Simulation summary

BiCdSb(112̄0) surface (P3m1), thickness t = 12.8 Å by HSE06 (remark: doubtful: it includes the strain energy of another functional's geometry) => surface energy 0.32 J/m^2
AgCu₃(110) surface (P4/mmm), thickness t = 9.5 Å by r2SCAN => surface energy 1.40 J/m^2
F₆NbZn(112̄0) surface (P312), thickness t = 10.0 Å by PBEsol => surface energy 0.74 J/m^2
Mo₄Ta₄W₃(110) surface (C2/m), thickness t = 4.4 Å by MACE-MPA-0 (machine-learned potential) => surface energy 2.87 J/m^2
plutonium trichloride(0001) surface (P6₃/m), thickness t = 4.2 Å by CHGNet 0.3.0 (machine-learned potential) => surface energy 0.04 J/m^2
FeIn2Se4 (I-42m), (101) surface, 5.1 Å film by r2SCAN => surface energy 0.35 J/m^2
Ca₉In₄(101) surface (I4/m), thickness t = 4.9 Å by PBEsol => surface energy 0.60 J/m^2
MoN₃Y(110) surface (Pmc2₁), thickness t = 12.1 Å by LDA (remark: doubtful: it includes the strain energy of another functional's geometry) => surface energy 1.59 J/m^2